{"formula": "a regular C-C bond with added F near the interface of SiO2 on the polar faces of 4H-SiC (model 4)", "case": "1.1 Å into the 4H-SiC from interface 1, the Si face, (0001), of 4H-SiC against SiO2", "xc": "HSE06 hybrid DFT", "remark": "one site in one model; shallow levels aren't counted; the passivant doesn't stay bonded at the defect; the defect moves or rebonds away from this site", "most stable defect charge state at the valence-band edge of 4H-SiC [e]": 1, "most stable charge state when EF lies at the CBM of 4H-SiC [e]": -1}
{"formula": "an O vacancy near the interface of Al2O3 on 4H-SiC(0001)", "case": "1.8 Å into the amorphous Al2O3 from interface 2, the C face, (000-1), of 4H-SiC against Al2O3, at a site bonded to 3 Al", "xc": "r2SCAN meta-GGA", "remark": "one site in one model; shallow levels aren't counted; includes a wider rearrangement of the stack; a lower structure may be missing", "most stable defect charge state at the valence-band edge of 4H-SiC [e]": 2, "most stable charge state when EF lies at the CBM of 4H-SiC [e]": -2}